When Ca2Pd6ZnB in R-3m is calculated with r2SCAN meta-GGA, the Bader volume averaged over Ca sites is 14.0 Å3, the Bader volume averaged over Pd sites is 21.3 Å3, the Bader volume averaged over Zn sites is 14.7 Å3 and the Bader volume averaged over B sites is 5.9 Å3.

We ran r2SCAN meta-GGA on CaY2 in I4/mmm and found that its Bader volume averaged over Ca sites is 21.0 Å3 and its Bader volume averaged over Y sites is 41.6 Å3.

When NaCuSnO3 in Pnma is calculated with r2SCAN meta-GGA, the Bader volume averaged over Na sites is 8.9 Å3, the Bader volume averaged over Cu sites is 17.6 Å3, the Bader volume averaged over Sn sites is 10.4 Å3 and the Bader volume averaged over O sites is 15.0 Å3.

When Y5Cu2Sb in I4/mcm is calculated with r2SCAN meta-GGA, the Bader volume averaged over Y sites is 19.5 Å3, the Bader volume averaged over Cu sites is 29.7 Å3 and the Bader volume averaged over Sb sites is 42.7 Å3.

When K2TiOS2 in C2/c is calculated with r2SCAN meta-GGA, the Bader volume averaged over K sites is 20.6 Å3, the Bader volume averaged over Ti sites is 9.4 Å3, the Bader volume averaged over O sites is 17.8 Å3 and the Bader volume averaged over S sites is 33.8 Å3.

When Ag5TeSe2 in I4/mmm is calculated with r²SCAN+rVV10, the Bader volume averaged over Ag sites is 18.2 Å3, the Bader volume averaged over Te sites is 28.6 Å3 and the Bader volume averaged over Se sites is 22.6 Å3.

We ran r2SCAN meta-GGA on Y2(CO3)3 in I2_13 and found that its Bader volume averaged over Y sites is 12.5 Å3, its Bader volume averaged over C sites is 3.3 Å3 and its Bader volume averaged over O sites is 15.3 Å3.

When Y2CoRuGa in Imm2 is calculated with r2SCAN meta-GGA, the Bader volume averaged over Y sites is 16.1 Å3, the Bader volume averaged over Co sites is 19.2 Å3, the Bader volume averaged over Ru sites is 25.5 Å3 and the Bader volume averaged over Ga sites is 20.4 Å3.

When ZrZn2Ge in I4/mmm is calculated with r2SCAN meta-GGA, the Bader volume averaged over Zr sites is 14.8 Å3, the Bader volume averaged over Zn sites is 15.8 Å3 and the Bader volume averaged over Ge sites is 20.4 Å3.

When VPO4 in Cc is calculated with r²SCAN+U, the Bader volume averaged over V sites is 8.0 Å3, the Bader volume averaged over P sites is 2.7 Å3 and the Bader volume averaged over O sites is 12.3 Å3.

We ran r²SCAN+rVV10 on Ba2HfS4 in I4/mmm and found that its Bader volume averaged over Ba sites is 27.6 Å3, its Bader volume averaged over Hf sites is 11.7 Å3 and its Bader volume averaged over S sites is 31.0 Å3.

We ran r2SCAN meta-GGA on Y3Co2Ga9 in Immm and found that its Bader volume averaged over Y sites is 15.4 Å3, its Bader volume averaged over Co sites is 14.8 Å3 and its Bader volume averaged over Ga sites is 18.2 Å3.

We ran r2SCAN meta-GGA on Cu2MnTiS4 in I-42m and found that its Bader volume averaged over Cu sites is 13.6 Å3, its Bader volume averaged over Mn sites is 13.5 Å3, its Bader volume averaged over Ti sites is 10.6 Å3 and its Bader volume averaged over S sites is 25.7 Å3.

When VNi2P2 in P-3m1 is calculated with r2SCAN meta-GGA, the Bader volume averaged over V sites is 9.8 Å3, the Bader volume averaged over Ni sites is 11.1 Å3 and the Bader volume averaged over P sites is 16.0 Å3.

When Sc(NO3)3 in P2_1/c is calculated with r²SCAN+rVV10, the Bader volume averaged over Sc sites is 8.5 Å3, the Bader volume averaged over N sites is 5.5 Å3 and the Bader volume averaged over O sites is 13.3 Å3.

When La2AgSb in P4/mmm is calculated with r²SCAN+rVV10, the Bader volume averaged over La sites is 24.9 Å3, the Bader volume averaged over Ag sites is 29.0 Å3 and the Bader volume averaged over Sb sites is 36.5 Å3.

When Tl5Te3 in I4/mcm is calculated with r²SCAN+rVV10, the Bader volume averaged over Tl sites is 28.3 Å3 and the Bader volume averaged over Te sites is 37.5 Å3.

We ran r²SCAN+rVV10 on SrP2S6 in C2/c and found that its Bader volume averaged over Sr sites is 20.1 Å3, its Bader volume averaged over P sites is 10.3 Å3 and its Bader volume averaged over S sites is 29.9 Å3.

When YbAc2Mg in Fm-3m is calculated with r2SCAN meta-GGA, the Bader volume averaged over Yb sites is 35.8 Å3, the Bader volume averaged over Ac sites is 40.9 Å3 and the Bader volume averaged over Mg sites is 31.4 Å3.

We ran r2SCAN meta-GGA on Ca4IrZn3 in Pmm2 and found that its Bader volume averaged over Ca sites is 16.2 Å3, its Bader volume averaged over Ir sites is 37.9 Å3 and its Bader volume averaged over Zn sites is 32.5 Å3.

When Ti4NbRu5 in P4/mmm is calculated with r2SCAN meta-GGA, the Bader volume averaged over Ti sites is 9.1 Å3, the Bader volume averaged over Nb sites is 13.1 Å3 and the Bader volume averaged over Ru sites is 19.4 Å3.

When Mg8Pd2Zn in C2/m is calculated with r2SCAN meta-GGA, the Bader volume averaged over Mg sites is 8.0 Å3, the Bader volume averaged over Pd sites is 50.2 Å3 and the Bader volume averaged over Zn sites is 45.4 Å3.

We ran r²SCAN+rVV10 on Mg2RhBi5 in Cmcm and found that its Bader volume averaged over Mg sites is 7.4 Å3, its Bader volume averaged over Rh sites is 25.5 Å3 and its Bader volume averaged over Bi sites is 35.8 Å3.

When Pd3Cu4Au in P4/mmm is calculated with r2SCAN meta-GGA, the Bader volume averaged over Pd sites is 15.7 Å3, the Bader volume averaged over Cu sites is 10.8 Å3 and the Bader volume averaged over Au sites is 17.8 Å3.

We ran r2SCAN meta-GGA on NiPd5 in Cmmm and found that its Bader volume averaged over Ni sites is 11.1 Å3 and its Bader volume averaged over Pd sites is 15.0 Å3.

We ran r²SCAN+rVV10 on Rb3Ac2USe6 in C2/m and found that its Bader volume averaged over Rb sites is 29.4 Å3, its Bader volume averaged over Ac sites is 26.2 Å3, its Bader volume averaged over U sites is 23.5 Å3 and its Bader volume averaged over Se sites is 42.1 Å3.

When Tl2SrP2O6 in C2/m is calculated with r2SCAN meta-GGA, the Bader volume averaged over Tl sites is 28.2 Å3, the Bader volume averaged over Sr sites is 16.8 Å3, the Bader volume averaged over P sites is 5.4 Å3 and the Bader volume averaged over O sites is 16.5 Å3.

When Pd7Se4 in P2_12_12 is calculated with r2SCAN meta-GGA, the Bader volume averaged over Pd sites is 16.8 Å3 and the Bader volume averaged over Se sites is 19.0 Å3.

We ran r²SCAN+rVV10 on La2CoInBi in P4/mmm and found that its Bader volume averaged over La sites is 24.2 Å3, its Bader volume averaged over Co sites is 17.2 Å3, its Bader volume averaged over In sites is 25.8 Å3 and its Bader volume averaged over Bi sites is 44.0 Å3.

When YCo4In in F-43m is calculated with r2SCAN meta-GGA, the Bader volume averaged over Y sites is 13.7 Å3, the Bader volume averaged over Co sites is 14.2 Å3 and the Bader volume averaged over In sites is 18.7 Å3.

We ran r²SCAN+rVV10 on NaAsI3 in C2/m and found that its Bader volume averaged over Na sites is 10.1 Å3, its Bader volume averaged over As sites is 24.6 Å3 and its Bader volume averaged over I sites is 51.2 Å3.

We ran r²SCAN+rVV10 on LuOCl in R-3m and found that its Bader volume averaged over Lu sites is 12.2 Å3, its Bader volume averaged over O sites is 13.3 Å3 and its Bader volume averaged over Cl sites is 28.8 Å3.